Simulation summary

formula	symmetry	functional	Drude plasma energy ħω_p [eV]
YRu2Si2	I4/mmm	r2SCAN, from the optical spectrum	4.67